Calculated properties

| Compound | Symmetry | Theory | Energy of formation [eV per atom] |
|---|---|---|---|
| MgRu6Si5 | Immm | r²SCAN | -0.63 |
| Ca2Mg2Cu3 | C2/m | r²SCAN | -0.05 |